cation-codoped polar orthorhombic HfO2 containing La (12.5% of cation sites) and W (6.25% of cation sites), stress-free, Hf26La4W2O64 SQS supercell, one configuration; r²SCAN+rVV10 (remark: not checked against measurements); a-axis length 5.321 angstrom; lattice constant b 5.103 angstrom; cell length c 5.122 angstrom
δ-ZrH2 (space group Fm-3m); r2SCAN (remark: the lattice has imaginary phonons at 295 K in one or more functionals); unit cell dimension a 4.800 angstrom